LDA on r²SCAN+rVV10 geometries predicts that a shorted MIM capacitor with a wurtzite Al0.67Sc0.33N(0001) dielectric and Pt(111) electrodes (8 cation planes thick, ordered alloy with zigzag chains of the rarer cation, fcc Pt strained to fit the film, single domain, with 1/3 F added for each outermost cation at its top interface) (remark: not checked against measurements; an interface reacted) has a difference in average electron barrier height of the two interfaces (polarization up minus down) of -0.73 eV and an energy per unit area for upward polarization relative to downward of -0.32 J/m².

TASK on r²SCAN+rVV10 geometries gives a zero-bias junction of FE Hf0.5Zr0.5O2(001) (Pca2_1) with Ti-terminated TiN(111) on both sides (8 cation planes thick, ordered alloy, rock-salt TiN strained to fit the film, abrupt single-domain model, polarization counted from cubic fluorite, with 1/2 O removed and 1/2 N added for each outermost cation at its top interface) (remark: not checked against measurements) a difference in average electron barrier height of the two interfaces (polarization up minus down) of 0.04 eV.

TASK on r²SCAN+rVV10 geometries predicts that a ferroelectric o-phase (Pca21) ZrO2 (001) layer between two grounded Mo (110) contacts (8 cation planes thick, bcc Mo strained to fit the film, abrupt single-domain model, polarization counted from cubic fluorite, with 1 O added for each outermost cation at its top interface) (remark: not checked against measurements) has a difference in average electron barrier height of the two interfaces (polarization up minus down) of -0.19 eV.

r²SCAN+rVV10 predicts that a zero-bias junction of FE HfO2(001) (Pca2_1) with Ti-terminated TiN(111) on both sides (8 cation planes thick, rock-salt TiN strained to fit the film, abrupt single-domain model, polarization counted from cubic fluorite, with 1/2 O added for each outermost cation at its top interface) (remark: not checked against measurements) has a difference in average electron barrier height of the two interfaces (polarization up minus down) of -0.18 eV, an energy per unit area for upward polarization relative to downward of 0.06 J/m² and a first-order estimate of the voltage applied to the top electrode for equal stability of both polarities of -0.06 V.

PBEsol on r²SCAN+rVV10 geometries gives a shorted capacitor of polar (Pca21) HfO2 (001) between W(110) electrodes (8 cation planes thick, bcc W strained to fit the film, abrupt single-domain model, polarization counted from cubic fluorite, with 1 O removed for each outermost cation at its top interface) (remark: not checked against measurements) a difference in average electron barrier height of the two interfaces (polarization up minus down) of -0.77 eV and an energy per unit area for upward polarization relative to downward of 0.49 J/m².

LDA on r²SCAN+rVV10 geometries predicts that a shorted capacitor of polar (Pca21) Hf0.5Zr0.5O2 (111) between Ru(0001) electrodes (6 cation planes thick, ordered alloy, hcp Ru strained to fit the film, abrupt single-domain model, polarization counted from cubic fluorite, with Nb in place of the metal of the electrode's first plane at its top interface) (remark: not checked against measurements) has a difference in average electron barrier height of the two interfaces (polarization up minus down) of 0.00 eV and an energy per unit area for upward polarization relative to downward of 0.19 J/m².

PBEsol on r²SCAN+rVV10 geometries predicts that a Pca2_1 Hf0.5Zr0.5O2(111) ferroelectric capacitor with Rh(111) electrodes under short-circuit boundary conditions (6 cation planes thick, ordered alloy, fcc Rh strained to fit the film, abrupt single-domain model, polarization counted from cubic fluorite, with 1/2 O removed and 1/2 F added for each outermost cation at its top interface) (remark: not checked against measurements) has a difference in average electron barrier height of the two interfaces (polarization up minus down) of 0.04 eV and an energy per unit area for upward polarization relative to downward of 0.02 J/m².

RPBE on r²SCAN+rVV10 geometries predicts that a Pca2_1 Hf0.5Zr0.5O2(111) ferroelectric capacitor with Ir(111) electrodes under short-circuit boundary conditions (6 cation planes thick, ordered alloy, fcc Ir strained to fit the film, abrupt single-domain model, polarization counted from cubic fluorite, with 1/2 F added for each outermost cation at its top interface) (remark: not checked against measurements) has a difference in average electron barrier height of the two interfaces (polarization up minus down) of 0.00 eV and an energy per unit area for upward polarization relative to downward of -0.17 J/m².

LDA on r²SCAN+rVV10 geometries gives a shorted capacitor of tetragonal (P4mm) PbZr0.5Ti0.5O3 (001) between TiN(001) electrodes (16 cation planes thick, ending in (Zr,Ti)O2 below and PbO above, ordered alloy, rock-salt TiN strained to fit the film, abrupt single-domain model) (remark: not checked against measurements; the electrode is strained by up to 5.5%; sensitive to spin; a band edge may be pinned at the Fermi level; carriers spilled into the film in r2SCAN+rVV10, so barriers and fields reflect a pinned band edge, not the interface; electrons in the film probably pin an interface's barrier) a difference in average electron barrier height of the two interfaces (polarization up minus down) of 0.34 eV.

LDA on r²SCAN+rVV10 geometries predicts that a tetragonal P4mm PbTiO3(001) ferroelectric capacitor with Ir(001) electrodes under short-circuit boundary conditions (16 cation planes thick, ending in TiO2 below and PbO above, fcc Ir strained to fit the film, abrupt single-domain model) (remark: not checked against measurements; carriers spilled into the film in r2SCAN+rVV10, so barriers and fields reflect a pinned band edge, not the interface) has a difference in average electron barrier height of the two interfaces (polarization up minus down) of 0.56 eV.

PBEsol on r²SCAN+rVV10 geometries predicts that a shorted capacitor of wurtzite Al0.67Sc0.33N (0001) on Mo(110) and under Ti-ended TiN(111) (8 cation planes thick, ordered alloy with zigzag chains of the rarer cation, bcc Mo and rock-salt TiN strained to fit the film, abrupt single-domain model) (remark: not checked against measurements; the top electrode is strained by up to 5.6%) has a difference in average electron barrier height of the two interfaces (polarization up minus down) of 0.34 eV and an energy per unit area for upward polarization relative to downward of 0.87 J/m².

PBEsol on r²SCAN+rVV10 geometries predicts that a wurtzite-type Al0.67Sc0.33N(0001) capacitor with Ti-terminated TiN(111) electrodes at zero bias (8 cation planes thick, ordered alloy with zigzag chains of the rarer cation, rock-salt TiN strained to fit the film, abrupt single-domain model, with Sc in place of all the outermost cations at its top interface) (remark: not checked against measurements; the electrode is strained by up to 5.6%; carriers spilled into the film in r2SCAN+rVV10, so barriers and fields reflect a pinned band edge, not the interface) has a difference in average electron barrier height of the two interfaces (polarization up minus down) of 0.27 eV.

TASK on r²SCAN+rVV10 geometries predicts that a shorted capacitor of wurtzite Al0.67Sc0.33N (0001) on Pt(111) and under Zr-ended ZrN(111) (8 cation planes thick, ordered alloy with zigzag chains of the rarer cation, fcc Pt and rock-salt ZrN strained to fit the film, abrupt single-domain model) (remark: not checked against measurements) has a difference in average electron barrier height of the two interfaces (polarization up minus down) of -0.59 eV.

RPBE on r²SCAN+rVV10 geometries gives a shorted capacitor of wurtzite Al0.67Sc0.33N (0001) on Pt(111) and under W-ended WN(0001) (8 cation planes thick, ordered alloy with zigzag chains of the rarer cation, fcc Pt and NiAs-type WN strained to fit the film, abrupt single-domain model) (remark: not checked against measurements) a difference in average electron barrier height of the two interfaces (polarization up minus down) of 0.14 eV and an energy per unit area for upward polarization relative to downward of 1.97 J/m².

RPBE on r²SCAN+rVV10 geometries predicts that a zero-bias junction of FE Hf0.5Zr0.5O2(001) (Pca2_1) with O-terminated IrO2(100) on both sides (8 cation planes thick, ordered alloy, rutile IrO2 strained to fit the film, abrupt single-domain model, polarization counted from cubic fluorite, with 1/2 O removed for each outermost cation at its top interface) (remark: not checked against measurements; an electrode reconstructed) has a difference in average electron barrier height of the two interfaces (polarization up minus down) of 0.72 eV and an energy per unit area for upward polarization relative to downward of 0.13 J/m².

r²SCAN+rVV10 gives a shorted MIM capacitor with a wurtzite AlN(0001) dielectric and Pt(111) electrodes (8 cation planes thick, fcc Pt strained to fit the film, abrupt single-domain model, with 1 N removed and 1 O added for each outermost cation at its top interface) (remark: not checked against measurements; an electrode reconstructed) a difference in average electron barrier height of the two interfaces (polarization up minus down) of -1.07 eV, an energy per unit area for upward polarization relative to downward of 1.36 J/m² and a first-order estimate of the voltage applied to the top electrode for equal stability of both polarities of -0.52 V.